DFT results

r2SCAN+rVV10 run on ordered ZnI1.5Br0.5 in #25 finished: calculated direct gap Eg^dir = 2.68 eV, calculated band-gap energy (incl. SOC) = 2.45 eV
HSE06 run on K2Ca3Br8 in C2/m finished: calculated direct gap Eg^dir = 5.95 eV, calculated band-gap energy (incl. SOC) = 5.79 eV